Calculations on PdNb2Se6 in C2/m with rev-vdW-DF2 yield a DOS near E_F (about ±0.4 eV) of 0.234 states/eV per atom.
Calculations on Mo_{Al} in B2 nickel monoaluminide in Pm-3m (substitution level 1/16) with optB86b-vdW yield a DOS near E_F (about ±0.4 eV) of 0.543 states/eV per atom.